DFT results

Compound	Case	Method	Lattice constant a [Å]	b-axis lattice constant [Å]	Cell length c [Å]	Mean dopant–neighbour distance over the 6 closest atoms [Å]	Volume change per atom [%]
γ-WO$_3$	Ge atom occupying a W lattice site (GeW) (site 2 of 2), 1/8 substitution	r²SCAN	7.577	7.376	10.67	1.871	-1.870